Calculated properties

CuVO₃ [R3c], ion: O, by: vacancy, directions: 3 / a learned potential (on structures that it relaxed and DFT didn't) / 3D percolation barrier for oxygen vacancy hopping, computed with a machine-learning force field (MLFF): 0.33 eV
scheelite-type YVO₄, ion: O, by: vacancy, directions: 3 / a learned potential (on structures that it relaxed and DFT didn't) / 3D percolation barrier for oxygen vacancy hopping, computed with a machine-learning force field (MLFF): 1.15 eV
Tl2ZnO4 [Fd-3m], ion: O, by: vacancy, directions: 3 / a learned potential (on structures that it relaxed and DFT didn't) / 3D percolation barrier for oxygen vacancy hopping, computed with a machine-learning force field (MLFF): 1.18 eV